compound  space group  case  method  remark  result
3C-silicon carbide  F4̄3m, #216  Siᵢ, 3C polytype, charge +2, spin 1, about C3v symmetry, nucleus: Si with 4 C at 1.81 to 2.00 Å and 1 Si at 2.40 Å, 2.4 Å from the atom with the most spin, mean of 3 alike  hybrid DFT (HSE06)  the ground state is unsure; the cell is far too small for this state  N↑ − N↓ in the atom's Voronoi cell 0.045 electrons; s-projected spin magnetization within the atom's PAW sphere 0.001 electrons; l = 1 component of the spin population in the atom's PAW sphere 0.011 electrons; N_d↑ − N_d↓ in the atom's PAW sphere 0.005 electrons
monoclinic HfO2  P21/c  S on O's site next to Ti on Hf's site, charge -2, spin 1, on the O site with 3 Hf at a mean 2.08 Å, about C1 symmetry, nucleus: Ti with 6 O at 2.16 to 2.31 Å and 1 S at 2.33 Å, part of the defect and with the most spin  PBEsol on HSE06 geometries  -  N↑ − N↓ in the atom's Voronoi cell 1.336 electrons
A-lanthanum oxide  -  vanadium at the lanthanum position, charge +1, spin 1/2, about Cs symmetry, nucleus: V with 4 O at 1.77 to 1.86 Å, part of the defect and with the most spin  PBEsol on HSE06 geometries  -  N↑ − N↓ in the atom's Voronoi cell 0.881 electrons
HfZrO4  Pc  C on O's site next to Ti on Hf's site, polar orthorhombic phase, Hf and Zr in alternate (001) planes, charge -1, spin 1/2, on the O site with 2 Hf and 1 Zr at a mean 2.11 Å, about C1 symmetry, nucleus: Zr with 6 O at 2.03 to 2.32 Å and 1 C at 2.27 Å, 2.27 Å from the atom with the most spin  PBEsol on HSE06 geometries  this charge is never the stable one  N↑ − N↓ in the atom's Voronoi cell 0.015 electrons
monoclinic zirconia  P2₁/c, #14  La_Zr–Nb_Zr center, charge +1, spin 1/2, about C1 symmetry, nucleus: La with 7 O at 2.31 to 2.43 Å, part of the defect, 4.39 Å from the atom with the most spin  DD-PBE0 on HSE06 geometries  a lower, rearranged state exists  N↑ − N↓ in the atom's Voronoi cell 0.023 electrons